Simulation summary

bare Cu(111), ordered monolayer of the sulfonic acid C12H26O3S (R-SO3H → RSO3* + ½ H2, R = dodecyl), 5.21 molecules per nm², 2 per cell | optB88-vdW on rev-vdW-DF2 geometries (remark: this kind of calculation missed its lab check; such changes were mostly too negative; noisy by about 0.05 eV) | ΔWF upon coating -0.45 eV
clean alpha-Al2O3 (0001), ordered monolayer of the thiol C2H6S (R-SH → RS* + H*, R = ethyl, H* on a surface anion), 3.41 × 10¹⁴ molecules/cm², 2 per cell | r2SCAN+rVV10 on rev-vdW-DF2 geometries (remark: this kind of calculation missed its lab check; such changes were mostly too negative) | ΔΦ (vacuum level shift, no band bending) 1.25 eV
bare Mo(110), ordered monolayer of the phosphonic acid C10H6F17O3P (R-PO(OH)2 → RPO3* + H2, R = 1H,1H,2H,2H-perfluorodecyl), 2.38 molecules per nm², 1 per cell | optB88-vdW on rev-vdW-DF2 geometries (remark: this kind of calculation missed its lab check; such changes were mostly too negative; noisy by about 0.05 eV) | ΔWF upon coating -0.45 eV
bare anatase TiO2(101), ordered monolayer of the phosphonic acid C18H39O3P (R-PO(OH)2 → RPO3H* + H*, R = octadecyl, H* on a surface anion), 2.58 molecules per nm², 1 per cell | r2SCAN+rVV10 on rev-vdW-DF2 geometries (remark: this kind of calculation missed its lab check; such changes were mostly too negative) | ΔΦ (vacuum level shift, no band bending) -1.33 eV